formula & symmetry & case & theory & remark & result & experiment \\
\hline
an isolated pair of neutral H and La atoms & - & lowest electronic state found & scalar-relativistic r²SCAN & - & energy of the next electron configuration found above the lowest (0.7 Å apart) 0.07 eV; energy of the next electron configuration found above the lowest (0.8 Å apart) 0.05 eV; energy of the next electron configuration found above the lowest (0.9 Å apart) 0.06 eV; energy of the next electron configuration found above the lowest (1 Å apart) 0.07 eV; energy of the next electron configuration found above the lowest (1.1 Å apart) 0.06 eV; energy of the next electron configuration found above the lowest (1.2 Å apart) 0.05 eV & - \\
gaseous RuOCl⁻ & - & quintet, anion of: chlorooxoruthenium & ωB97X-D3(BJ) & - & harmonic wavenumber (mode 1 of 4 in ascending order) 103 cm-1; harmonic wavenumber (mode 2 of 4 in ascending order) 106 cm-1; harmonic wavenumber (mode 3 of 4 in ascending order) 286 cm-1; harmonic wavenumber (mode 4 of 4 in ascending order) 850 cm-1 & - \\
methyl-terminated amorphous SiO2 with residual OH (2.8 Si-CH3 and 1.4 OH per nm²), a model of SiOCH & - & reaction O-H* + TiI4 → O-TiI3* + HI, 1.45 nm² slab cell, gas phase at 10 Pa & transition-state theory on ωB97M-V//r²SCAN+rVV10 & r2SCAN+rVV10 missed its lab check on sticking probabilities; one patch of a glass that a learned potential made; the slab may have a lower form & Arrhenius activation energy of the reaction from the adsorbed state (250 °C) 0.44 eV; log10 of the rate constant of the reaction from the adsorbed state in s⁻¹ (250 °C) 8.0; log10 of the reverse rate constant in s⁻¹ (250 °C) 4.1; log10 of the reaction probability per collision (250 °C) -3.7 & - \\
gaseous Ge(NMe2)4 & - & name: tetrakis(dimethylamino)germane & r²SCAN-D4//ωB97X-D3(BJ) & not checked against measurements & vertical ionization energy 6.79 eV; adiabatic ionization energy 6.73 eV & - \\
cubic diamond (carbon) & - & Zn_C, -2 charge state, 1 × 10²⁰ defects per cm³, excluding phonon scattering by free carriers & PBEsol (partly with r²SCAN force constants) + T-matrix and Boltzmann transport & the same calculation in r2SCAN missed its lab check on dopants that give free carriers; from a small supercell, whose images affect the defect strongly & lattice thermal conductivity at 200 K 948 W/(m K); lattice thermal conductivity at 400 K 491 W/(m K); lattice thermal conductivity at 600 K 418 W/(m K) & - \\
amorphous Si3N4 film surface with NH2 and NH site densities of 4.3 and 4.3 nm⁻², respectively & - & reaction Mo(CO)6 → Mo(CO)5* + CO at a full inhibitor layer of 1,2,4-triazole (bound by triazole + NH2* → C2H2N3* + NH3; 3.4 per nm²), cell footprint 1.16 nm² & rev-vdW-DF2//r²SCAN+rVV10 & not checked against measurements; its edge-sharing tetrahedra may be unusually reactive; one patch of a glass that a learned potential made; the slab has a lower form & transition-state energy (relative to the separated reactants) 1.32 eV; activation barrier (from the adsorbed state) 1.85 eV; shift of the transition-state energy by the inhibitor (inhibited less uninhibited surface, each at its best site) 0.66 eV; reaction energy (from the separated reactants to the adsorbed products) 1.06 eV; reaction energy (from the separated reactants to the separated products) 1.19 eV & - \\
[Ga(C6H6O7)(H2O)4]⁺(aq) & - & octahedral, singlet, ligand bound by 1 alcohol O and 1 carboxyl O, protonated at carboxyl O ×2; ligand, in any protonation state: citrate & B3LYP-D4/C-PCM with no outer waters & - & bond length from Ga to the ligand's alcohol O 1.896 Å; bond length from Ga to the ligand's carboxyl O 1.946 Å; shortest bond length from Ga to water 2.025 Å; longest bond length from Ga to water 2.052 Å & - \\
gallium antimonide & - & Zn_Ga & r²SCAN+rVV10 with HSE06 band edges + a hydrogenic model with r²SCAN's band mass & an unsure finite-size correction; spin-orbit coupling matters here, and is left out; this method missed its lab check & transition level above valence band (0/-1) 0.02 eV; transition level below conduction band (0/-1) 0.86 eV & GaSb (F-43m): defect level above the valence band = 0.024 eV (for Zn, acceptor); GaSb (zincblende, F-43m): defect level above the valence band = 0.037 eV (for Zn, acceptor, approximate) \\
(131) twin boundary of C54 TiSi2 with an interstitial F atom & - & 1 solute atom per 0.73 nm², axes chosen with a < b < c & DFT-r2SCAN & not checked against measurements & Rice-Wang change in the work of separation per solute atom (negative if embrittling) (solute at its most stable site on either fracture surface) -3.62 eV; change in the work of separation per area (solute at its most stable site on either fracture surface) -0.79 J/m²; free-surface segregation energy from an interstitial site in bulk TiSi2 (negative if bound) (solute at its most stable site on either fracture surface) -4.63 eV & - \\
H⁻ production by DEA to gas-phase CHFBr2 with CFBr2 as the neutral fragment & - & - & ωB97M-V//ωB97X-D3(BJ) & not checked against measurements & thermochemical threshold energy at 0 K 3.35 eV & - \\
W (110), bare & - & tetrakis(dimethylamido)hafnium adsorbed on a full inhibitor layer of N,N-dimethylaniline (bound by PhNMe2 → C8H10N* + ½ H2; 2.0 per nm²), cell footprint 1.48 nm² & r²SCAN+rVV10 & - & shortest distance from the molecule's N to an inhibitor's H 2.59 Å; height of the precursor's Hf above the undisturbed layer's top heavy atom 3.0 Å; net Bader charge of the adsorbed molecule -0.01 e & - \\
gaseous VBr3⁻ & - & quartet, anion of: vanadium tribromide & ωB97X-D3(BJ) & - & harmonic wavenumber (mode 1 of 6 in ascending order) 49 cm-1; harmonic wavenumber (mode 2 of 6 in ascending order) 50 cm-1; harmonic wavenumber (mode 3 of 6 in ascending order) 89 cm-1; harmonic wavenumber (mode 4 of 6 in ascending order) 187 cm-1; harmonic wavenumber (mode 5 of 6 in ascending order) 307 cm-1; harmonic wavenumber (mode 6 of 6 in ascending order) 308 cm-1 & - \\
AlMe2Cl adsorbed on fluorinated wurtzite ZnO(10-10), with 11.9 F per nm² & - & molecularly adsorbed at 0.75 per nm² & r²SCAN+rVV10 & the surface is metastable, as it has a lower form; at best metastable, as a reacted form is lower in r2SCAN+rVV10; a bond of the surface opens & net Bader charge on the adsorbate 0.22 e; vacuum level shift on adsorption -0.31 eV & - \\
magnesia & - & S_O & DD-RSH-CAM & - & distance from the S atom to its nearest neighbour, O (charge +4) 1.64 Å; displacement of the S atom from the lattice site (charge +4) 0.77 Å; distance from the S atom to its nearest neighbour, O (charge +3) 1.63 Å; displacement of the S atom from the lattice site (charge +3) 0.59 Å; distance from the S atom to its nearest neighbour, Mg (charge +1) 2.32 Å; displacement of the S atom from the lattice site (charge +1) 0.00 Å & - \\
CH2CHCHCH2O/Rh(211) & - & - & rev-vdW-DF2 & this method missed its lab check & formation energy (against CH4(g), H2O(g) and H2(g)) 2.77 eV & - \\
gas-phase dissociative ionization e⁻ + SiH3(OEt) → SiH2(OEt)⁺ + H + 2 e⁻ & - & - & B2GP-PLYP-D3(BJ)//ωB97X-D3(BJ) & not checked against measurements & thermochemical threshold energy at 0 K 10.66 eV & - \\
decomposition of SiCl4* into SiCl3* and Cl* over Ni/Si-terminated NiSi(010) (lattice constants ordered b < a < c) & - & - & optB88-vdW//rev-vdW-DF2 & the same calculation in rev-vdW-DF2 missed its lab check & activation barrier from the adsorbed reactant 0.51 eV; energy of the transition state relative to the gas-phase reactant 0.00 eV & - \\
rutile germania & P4_2/mnm & Al_Ge & DFT-r2SCAN & - & Bader charge of the Al atom (defect charge -1) 2.61 e & - \\
an isolated pair of neutral Sn atoms & - & lowest electronic state found, relative to the separate atoms & scalar-relativistic Hartree-Fock & not checked against measurements & interaction energy (1.4 Å apart) 51.43 eV; interaction energy (1.5 Å apart) 34.26 eV; interaction energy (1.6 Å apart) 23.01 eV; interaction energy (1.8 Å apart) 10.46 eV; interaction energy (2 Å apart) 4.368 eV; interaction energy (2.2 Å apart) 1.270 eV & - \\
β-gallium(III) oxide & C2/m & Cl_O, threefold-coordinated O site with two octahedral Ga neighbors, charge state +1, free-carrier scattering neglected, defect concentration 1×10²⁰ cm⁻³, directionally averaged & r²SCAN + T-matrix and Boltzmann transport & this method missed its lab check on dopants that give free carriers & lattice thermal conductivity at 300 K (with only the defect's mass change) 18.5 W/(m K) & - \\
gas-phase reaction CH3C(O)CHO → OCHCO + CH3 & - & - & a collision-limit estimate on r²SCAN-D4//PBE0-D3(BJ) with Lindemann falloff & not checked against measurements & log10 of an upper bound on the rate constant in s⁻¹ (300 °C, in 100 Pa of N2) -9.2 & - \\
amorphous multicomponent oxide with In, Ga and Zn cations in a mole ratio of 1:2:1 & - & Ga atom (neighbours O at 1.81, 1.85, 1.90 and 1.92 Å; nearest metal Ga at 2.73 Å; 4.51 Å from the defect) at an O vacancy (charge +1; the missing O was bonded to 1 In and 2 Ga; nearest metals In at 1.7 Å, Ga at 2.0 Å, Ga at 2.0 Å, Ga at 3.6 Å and Ga at 3.8 Å) & DFT-r2SCAN & not checked against measurements; a learned potential made the glass; this method's Ga and In couplings were 30 to 70% too small in two measured radicals; the isotropic part lacks core polarization; this form is never the stable one in HSE06 & isotropic ⁶⁹Ga hyperfine coupling 46.2 MHz; principal ⁶⁹Ga hyperfine value (smallest in size) 44.5 MHz; principal ⁶⁹Ga hyperfine value (middle in size) 44.6 MHz; principal ⁶⁹Ga hyperfine value (largest in size) 49.4 MHz & - \\
the gas-phase dissociation CuCl(PH3) → CuCl + PH3 & - & - & CCSD(T)//ωB97X-D3(BJ) & not checked against measurements & bond dissociation energy at 0 K 1.85 eV & - \\
the aqueous equilibrium [Co(NH2OH)(H2O)5]²⁺ + NH2OH ⇌ [Co(NH2OH)2(H2O)4]²⁺ + H2O & - & ligand, in any protonation state: hydroxylamine & r²SCAN-D4/SMD//B3LYP-D4 with 12 explicit outer waters & the same calculation in ωB97M-V/SMD missed its lab check; the method's mean absolute error on like measurements is 1.9 log units & log10 of the binding constant at 25 °C 3.2 & - \\